Formula; Space group; Case; Method; E_form [eV]
AgAl6; R-3m, no. 166; Al_i^{×}, 28-atom cell, Ag-rich; r2SCAN+D3(BJ); 4.28